wurtzite gallium nitride (space group P6<sub>3</sub>mc), defect pair of a boron atom occupying a gallium lattice site and a boron atom occupying a gallium lattice site, charge +1, spin 1/2, about C1 symmetry, nucleus: Ga with 4 N at 1.93 to 2.00 Å, 2.0 Å from the atom with the most spin by HSE (remark: the isotropic part lacks core polarization) → principal value of A(⁶⁹Ga) closest to zero -93.2 MHz, ⁶⁹Ga A-tensor eigenvalue of intermediate magnitude -95.7 MHz, ⁶⁹Ga A-tensor eigenvalue of largest magnitude -98.3 MHz